Simulation summary

| Crystal | Symmetry | Functional | Result |
|---|---|---|---|
| monoclinic Li2CrHf2S6 | C2/m | DFT-r2SCAN | Cr quadrupolar coupling magnitude 22.4 MHz; max. NQR freq. (Cr) 11.4 MHz; main component Vzz of the EFG tensor at Hf -4.05 ×10²¹ V/m²; Hf-site field-gradient asymmetry parameter 0.80; Hf quadrupolar coupling magnitude 330 MHz; max. NQR freq. (Hf) 65.9 MHz |
| orthorhombic ordered Hf0.5Zr0.5Fe5 | Pmmm | DFT-r2SCAN | Zr quadrupolar coupling magnitude 42.8 MHz; max. NQR freq. (Zr) 12.8 MHz |